Computed values

| formula | space group | method | remark | result |
|---|---|---|---|---|
| Ru3Rh6Pt2 | No. 2 | DFT (r2SCAN) | - | calculated energy gap 0.00 eV |
| La4Rh3Pt | Pmm2 | DFT (r2SCAN) | - | absorptive part ε_2 of the interband dielectric function averaged from 800 to 2500 nm 31 |
| C13H18N2O3 | No. 4 | r2SCAN+rVV10 | - | C 2p electron count per atom (filled states) 2.7; occupied C 2p band centre relative to the VBM -5.86 eV; H 1s electron count per atom (filled states) 0.7; occupied H 1s band centre relative to the VBM -5.98 eV; O 2p electron count per atom (filled states) 4.2; occupied O 2p band centre relative to the VBM -4.90 eV |
| SrIrAl2 | R3m | DFT (r2SCAN) | - | N(E_F) 0.38 per eV per atom |
| AgNiF4 | No. 65 | r2SCAN+U | - | magnetisation μ_0M 0.15 T; spin polarization ratio at the Fermi level 100 % |
| LiTlRhF6 | Cmm2 | DFT (r2SCAN) | - | formation energy from the elements -2.12 eV atom⁻¹ |
| MgCrF4 | No. 15 | r2SCAN+U | - | Curie point T_c 4.0 K; T_MFA 6.7 K; T_CW 6.7 K; width of the magnon spectrum 1.7 meV; spin-wave stiffness constant D 1.6 meV Å²; A_ex 0.04 pJ/m |
| C4H3N5 | No. 14 | r2SCAN+rVV10 | - | conduction-band effective mass 6.40 m₀ |
| MgWB4 | No. 191 | DFT (r2SCAN) | metallic, and in good metals electrons carry most of the heat | Pugh's ductility index (B/G) 1.12; longitudinal acoustic velocity 7.94 km s⁻¹; transverse speed of sound 5.07 km s⁻¹; average sound velocity 5.57 km s⁻¹; θ_Debye 796 K; theoretical minimum κ_L 2.3 W/(m K) |
| CuNi(SO4)2 | P21/c | r2SCAN+U | - | Pugh's ductility index (B/G) 1.68; longitudinal acoustic velocity 6.00 km s⁻¹; transverse speed of sound 3.45 km s⁻¹; average sound velocity 3.84 km s⁻¹; θ_Debye 509 K; theoretical minimum κ_L 1.4 W/(m K) |
| SrCa3IrO6 | No. 5 | DFT (r2SCAN) | - | energy above hull (E_hull) 31 meV/atom; cohesive energy 5.51 eV atom⁻¹; density 5.64 g/cm³; E_form (SOC) -2.591 eV atom⁻¹ |
| LiMnHP2O7 | No. 2 | r2SCAN+U | - | mean Mn spin magnetic moment including the spin polarization it induces 5 Bohr magnetons |
| CsInO2 | I-42d | DFT (r2SCAN) | - | average Bader volume per Cs atom 32.9 Å^3; average Bader volume per In atom 15.4 Å^3; average Bader volume per O atom 17.9 Å^3 |
| Sr2Rh3PdGa4 | No. 115 | DFT (r2SCAN) | - | width of the energy range where the principal components of Re ε differ in sign 0.00 eV; absorptive part ε_2 of the interband dielectric function averaged from 800 to 2500 nm 45 |
| KLaPo2 | No. 166 | r2SCAN+rVV10 | - | electron effective mass in the ab plane 0.53 m₀; electron effective mass m_e* along the c direction 0.69 m₀ |
| BaEuAg2S2F2 | No. 99 | DFT (r2SCAN) | - | lightness (L*) 50; color coordinate a* -2; b* value -2; CIELAB chroma C* 2 |
| YPdGa5 | P4/mmm | DFT (r2SCAN) | - | average Bader volume per Y atom 15.0 Å^3; average Bader volume per Pd atom 19.6 Å^3; average Bader volume per Ga atom 18.8 Å^3 |
| CaLaCrVO6 | No. 7 | r2SCAN+U shifted to the HSE06 gap | - | energy at which direct absorption first reaches 1 per micrometre 2.83 eV; calculated absorption edge offset above E_g 0.07 eV; energy at which direct absorption first reaches 10 per micrometre 3.45 eV; direct absorption coefficient at 589 nm 0.00 per μm; photovoltaic efficiency limit of a 0.5 μm film from direct optical transitions 5.2 % |
| PdAu2 | C2/m | DFT (r2SCAN) | - | atomic volume 16.6 A^3/atom |
| Ti5Si2Sb2 | No. 64 | DFT (r2SCAN) | - | imaginary dielectric function ε_2 (interband only) at 0.5 eV 68; imaginary dielectric function ε_2 (interband only) at 0.75 eV 53; imaginary dielectric function ε_2 (interband only) at 1 eV 36; imaginary dielectric function ε_2 (interband only) at 1.25 eV 25; imaginary dielectric function ε_2 (interband only) at 1.5 eV 20; imaginary dielectric function ε_2 (interband only) at 2 eV 15 |
| La2YTaO7 | No. 63 | r2SCAN+SOC | - | valence-band spin splitting 0.00 meV; k-linear spin-splitting coefficient of the valence band 0.00 eV Å; spin splitting of the conduction band 0.00 meV; spin-splitting coefficient α_CB 0.00 eV Å |
| Ag2PbBiF8 | No. 2 | DFT (r2SCAN) | - | principal EFG component V_zz at the Ag site -5.72 ×10²¹ V/m²; (V_xx − V_yy)/V_zz at the Ag site 0.99; principal EFG component V_zz at the Pb site -7.81 ×10²¹ V/m²; (V_xx − V_yy)/V_zz at the Pb site 0.36; principal EFG component V_zz at the Bi site -13.2 ×10²¹ V/m²; (V_xx − V_yy)/V_zz at the Bi site 0.40 |
| BaAl2Sb2O7 | No. 155 | DFT (r2SCAN) | - | elastic stiffness C11 124 GPa; elastic stiffness C12 56.5 GPa; elastic stiffness C13 31.6 GPa; elastic stiffness C33 83.1 GPa; elastic stiffness C44 15.1 GPa; elastic stiffness C14 2.1 GPa |
| InZrTe | No. 139 | DFT (r2SCAN) | - | smallest indium–indium separation d_min 2.87 angstrom; nearest-neighbour Zr–Te distance 3.04 angstrom |